Calculated properties

Rh (Fm-3m), free-standing 1.21 nm thick (110) film, 9 atomic layers, with 9.8 H atoms/nm² adsorbed in an ordered layer on the top face by RPBE on rescaled r²SCAN geometries (remark: functionals differ widely on its moments) -> N(EF) per atom of the conductor 1.51 states/(eV atom)
TiSi2 (Fddd), silver atoms randomly occupying titanium lattice sites, 6.2 defects per 100 lattice sites, i.e. 19% of the Ti sublattice by LDA on PBEsol geometries -> electronic density of states at the Fermi energy, N(EF) 0.37 states/(eV atom)
IrAl (Pm-3m), freestanding (110) thin film (t = 5.08 nm), 24-atomic-layer-thick film by r2SCAN -> electronic density of states at the Fermi energy, N(EF) 0.197 states/(eV atom)
Ru (P63/mmc), randomly placed Ni atoms on Ru sites, 12.0 per 100 lattice sites by r²SCAN on PBEsol geometries -> electronic density of states at the Fermi energy, N(EF) 0.86 states/(eV atom)
Re (P63/mmc), suspended 1 nm diameter [0001]-oriented nanowire, 24 atoms per period by PBEsol on rescaled r²SCAN geometries -> electronic density of states at the Fermi energy, N(EF) 1.24 states/(eV atom)
Pd2Al3 (P-3m1), freestanding (0001) thin film (t = 2.06 nm), 20 atomic layers, Al termination top and bottom, bulk-truncated d12(Al–Pd) = 1.02 Å by PBEsol + non-self-consistent spin-orbit coupling on rescaled r²SCAN geometries -> electronic density of states at the Fermi energy, N(EF) 0.203 states/(eV atom)
Ir (Fm-3m), randomly placed Ar atoms on Ir sites, 5.8 per 100 lattice sites by PBEsol -> electronic density of states at the Fermi energy, N(EF) 0.97 states/(eV atom)
CoSi2 (Fm-3m), randomly placed F atoms on Co sites, 12.1 per 100 lattice sites, or 36% of the Co sites by LDA on PBEsol geometries (remark: the lattice partly rebuilt itself on relaxing; a cell changed shape, which a film might not allow) -> electronic density of states at the Fermi energy, N(EF) 0.23 states/(eV atom)
MoSi2 (I4/mmm), freestanding (101) thin film (t = 1.19 nm), 12 atomic layers, Si termination top and bottom, bulk-truncated d12(Si–Mo) = 0.99 Å, ordered H adatoms (7.4 nm⁻²) on the top face only by RPBE on rescaled r²SCAN geometries -> N(EF) per atom of the conductor 0.366 states/(eV atom)
Al3Ir (P63/mmc), free-standing 0.21 nm thick (11-20) film, 1 atomic layer by PBEsol + non-self-consistent spin-orbit coupling on rescaled r²SCAN geometries (remark: partly reconstructed from the ideal cut) -> electronic density of states at the Fermi energy, N(EF) 0.727 states/(eV atom)
CaSi (Cmcm), calcium atoms randomly occupying silicon lattice sites, 6.2 defects per 100 lattice sites, i.e. 12% of the Si sublattice by LDA on PBEsol geometries (remark: many defects may have changed form on relaxing) -> electronic density of states at the Fermi energy, N(EF) 0.58 states/(eV atom)
Al3Hf (I4/mmm), free-standing 0.63 nm diameter [001] nanowire, D022 structure, 16 atoms per repeat, as Al12Hf4 by RPBE on rescaled r²SCAN geometries (remark: partly reconstructed from the ideal cut) -> electronic density of states at the Fermi energy, N(EF) 0.355 states/(eV atom)
OsAl (Pm-3m), suspended 0.8 nm diameter [110]-oriented nanowire, wire stoichiometry Al8Os8, 16 atoms in the 1D unit cell by r2SCAN (remark: partly reconstructed from the ideal cut; magnetic here, unlike the bulk, perhaps spuriously; functionals differ widely on its moments; its moments gain little, and may vanish with more k-points) -> electronic density of states at the Fermi energy, N(EF) 0.447 states/(eV atom)
TiN (Fm-3m), randomly placed S atoms on N sites, 12.0 per 100 lattice sites, or 24% of the N sites by r²SCAN on PBEsol geometries -> electronic density of states at the Fermi energy, N(EF) 0.46 states/(eV atom)
Pt2Al3 (P-3m1), freestanding (01-12) thin film (t = 0.63 nm), 9-atomic-layer-thick film by r2SCAN -> electronic density of states at the Fermi energy, N(EF) 0.344 states/(eV atom)
NiSi (Pnma), antimony atoms randomly occupying silicon lattice sites, 12.0 defects per 100 lattice sites, i.e. 24% of the Si sublattice by LDA on PBEsol geometries (remark: a cell changed shape, which a film might not allow) -> electronic density of states at the Fermi energy, N(EF) 0.38 states/(eV atom)